DFT results

Compound	Space group	System	Functional	Conduction band minimum below the vacuum level [eV]	experimental value
InGaAlAs3	Imm2, orthorhombic	(010) surface plane, film thickness 8.2 Å	r2SCAN	4.00	-
MgSnI6	-	sheet	LAK	5.15	-
4H-ZnS	P63mc	(11-20) surface, 5.7 Å film	PBEsol	3.47	ZnS (phase not stated): electron affinity = 3.8 eV
SnGeN2	Ima2, orthorhombic	(010) surface plane, film thickness 7.8 Å	PBE0@PBE	2.75	-